Calculated properties

| Compound | Space group | Functional | Electron-phonon coupling λ with 0.1 holes per atom in r2SCAN | Logarithmic mean energy of the phonons that couple with 0.1 holes per atom in r2SCAN [meV] | Superconducting temperature by anisotropic theory with 0.1 holes per atom in r2SCAN [K] | Superconducting temperature with 0.1 holes per atom in r2SCAN [K] |
|---|---|---|---|---|---|---|
| monoclinic Ag2CdSnTe3S | Cm, monoclinic | r²SCAN | 0.30 | 5.8 | 0.0 | 0.0 |
| hexagonal CuSCN (copper thiocyanate) | P63mc, hexagonal | r²SCAN | 0.17 | 14.1 | 0.0 | 0.0 |
| rhombohedral CdGa4Sb4S | R3m, rhombohedral | r²SCAN | 0.44 | 12.0 | 0.8 | 0.8 |
| monoclinic AgCuGeSe3 | Cc, monoclinic | r²SCAN | 0.33 | 9.2 | 0.1 | 0.1 |
| tetragonal Al2SiTe | I-42d, tetragonal | r²SCAN | 0.56 | 13.6 | 2.2 | 2.2 |
| orthorhombic BaAg2SiTe4 | I222, orthorhombic | r²SCAN | 0.50 | 4.7 | 0.7 | 0.6 |
| monoclinic Cu2Ga2SeS3 | C2, monoclinic | r²SCAN | 0.22 | 15.2 | 0.0 | 0.0 |
| Zn2Sn2Sb3P | C2 | r²SCAN | 0.37 | 10.6 | 0.2 | 0.2 |
| chalcopyrite cadmium germanium diarsenide | I-42d, tetragonal | r²SCAN | 0.52 | 10.7 | 1.7 | 1.5 |
| AgCdInSe3 | Cm | r²SCAN | 0.21 | 6.1 | 0.0 | 0.0 |
| CuIn2AsTe2 | I-4m2 | r²SCAN | 0.21 | 8.1 | 0.0 | 0.0 |
| Cu2HgGeSeS3 | Cm | r²SCAN | 0.26 | 12.5 | 0.0 | 0.0 |
| monoclinic ZnSnSbP | Cc, monoclinic | r²SCAN | 0.41 | 12.0 | 0.5 | 0.5 |
| tetragonal Ag2BeGeTe4 | I-4, tetragonal | r²SCAN | 0.51 | 7.0 | 1.0 | 0.9 |
| Ga2SiS | I-42d | r²SCAN | 1.18 | 15.2 | 16.1 | 16.0 |
| trigonal Mg2In2Se5 | P-3m1, trigonal | r²SCAN | 0.97 | 5.6 | 4.2 | 4.0 |